Computed values

Task: estimate the r2SCAN+rVV10 with HSE06 band edges result for the orthorhombic Y₃GaO₆(110)/eulytite-type Bi₄Ge₃O₁₂(110) interface.
Answer: VBO (film − the substrate) -0.21 eV